First-principles data

Within HSE06, the (100) surface of Sr2MgWO6 in Fm-3m (ending in MgWO4 over Sr2O2, from the bulk band edges) is found to have a CBM depth below vacuum of 2.6 eV.
Within HSE06, the (20-1) surface of As5Te7I in Cm (ending in Te over Te and As, from the bulk band edges) is found to have a CBM depth below vacuum of 4.2 eV.
Within r2SCAN, a (101̄1)-oriented GaAlO₃ surface in R32 (top layer O, then Ga, O and Ga, from the bulk band edges) is found to have a CBM depth below vacuum of 3.5 eV.
Within HSE06, a (100)-oriented Ba₂AlSbO₆ surface in Fm3̄m (top layer AlSbO₄, then Ba₂O₂, from the bulk band edges) is found to have a CBM depth below vacuum of 4.0 eV.
Within HSE06, a (011)-oriented KP surface in P2₁2₁2₁ (top layer K, then K and K, from the bulk band edges) is found to have a CBM depth below vacuum of 0.2 eV.
Within HSE06, a (001)-oriented double perovskite Ca₂MnWO₆ surface (top layer O, then 2 Ca, from the bulk band edges) is found to have a CBM depth below vacuum of 1.1 eV.
Within r²SCAN+rVV10, a (101)-oriented K₂SeBr₆ surface in P4/mnc (top layer Br, then KBr, from the bulk band edges) is found to have a CBM depth below vacuum of 4.5 eV.
Within HSE06, a (301̄)-oriented CdZnS₂ surface in Cm (top layer Cd₂Zn₂S₃, then S, from the bulk band edges) is found to have a CBM depth below vacuum of 4.2 eV.
Within r2SCAN, a (101̄0)-oriented Ba₂Mg₁₂Sn₇ surface in P3̄ (top layer Mg, then MgSn, from the bulk band edges) is found to have a CBM depth below vacuum of 3.7 eV.
The (110) surface of Na3NiH5 in Cmcm (ending in H over Na, from the bulk band edges) was studied in HSE06, where its CBM depth below vacuum equals 2.7 eV.
Within HSE06, a (101̄)-oriented BaC₂ surface in C2/c (top layer C, then Ba, from the bulk band edges) is found to have a CBM depth below vacuum of 2.0 eV.
a (011)-oriented C₂₄H₃₂CuN₄O₆ surface in P1̄ (top layer 2 H (out of C₂H₃), then O, H (out of 3 H), 2 H (out of 3 H), 2 H, C, N, C₂H (out of C₂H₃) and 2 C, from the bulk band edges) was studied in HSE06, where its CBM depth below vacuum equals 1.7 eV.
The (100) surface of Sr2MgBiSb in Cmc21 (ending in Sr2MgBiSb over Sr2MgBiSb, from the bulk band edges) was studied in r²SCAN+rVV10, where its CBM depth below vacuum equals 2.9 eV.
a (112̄0)-oriented hexagonal CdS surface (top layer CdS, then CdS, from the bulk band edges) was studied in r²SCAN+rVV10, where its CBM depth below vacuum equals 4.7 eV. Experimentally, CdS (P63mc) has an electron affinity of 4.5 eV.
a (001)-oriented C₁₂H₈MnN₄S₂ surface in C2/c (top layer S, then C and H, from the bulk band edges) was studied in HSE06, where its CBM depth below vacuum equals 3.9 eV.
a (102)-oriented BeAl₂SiN₄ surface in I4̄2m (top layer BeAl₂SiN₄, then BeAl₂SiN₄, from the bulk band edges) was studied in HSE06, where its CBM depth below vacuum equals 2.5 eV.